Within harmonic transition-state theory on rev-vdW-DF2, the reaction Mo(PhEt)2* → Mo(cyclo[C(CHCH3)CHCHCHCHCH])(PhEt)* + H* on Mo(321) precovered with 7.8 H per nm² (1.67 nm² cell, PhEt: ethylbenzene) (remark: this method missed its lab check on clean surfaces' barriers; any barrier to entering the layer is left out; may be too fast, as any rise to the separated fragments isn't counted) is found to have a log10 γ (reaction probability per gas-phase collision with the surface, no blocking by the layer, 300 °C) of 0.0. Within harmonic transition-state theory on RPBE//rev-vdW-DF2, the Si₂Cl₆* → SiCl₂SiCl₃* + Cl* step on IrSi(011) with Si termination, axes b < a < c, and 19.1 Ir per nm² preadsorbed (1.57 nm² cell) (remark: the surface itself rearranges; the saddle is mainly another motion than the bond's breaking; may be too fast, as any rise to the separated fragments isn't counted) is found to have a log10 of the fraction of gas-phase collisions with the surface that lead to reaction at 300 °C of -14.2.